r2SCAN+rVV10+SOC predicts that a (11-20)-oriented surface of ZrAgAl (space group P-6m2, no. 187) (thickness t = 6.7 Å) has an E_vac − EF of 4.31 eV.
r2SCAN gives a (101)-oriented surface of MnNi2 (space group I41/amd, no. 141) (thickness t = 10.4 Å) an E_vac − EF of 4.15 eV.
HSE06 gives the (100) surface of V7W2Mo2 (space group C2/m) (5.4 Å film) an E_vac − EF of 3.44 eV.
PBEsol gives a (001)-oriented surface of PdNi2P (space group Cmcm, no. 63) (thickness t = 9.7 Å) an E_vac − EF of 4.32 eV.